Crystal  Symmetry  System  Theory  κL ∥ a (within one 100 nm grain) [W/(m K)]  Lattice thermal conductivity κL of an individual 100 nm crystallite along the b axis [W/(m K)]  Lattice contribution to the thermal conductivity along c within one grain of size 100 nm [W/(m K)]
O2 Se1 Sm2  No. 164  600 K  DFT-r2SCAN  5.5  5.5  3.5
LaSbO4  P21/c  at 300 K  DFT-r2SCAN  2.2  2.2  1.8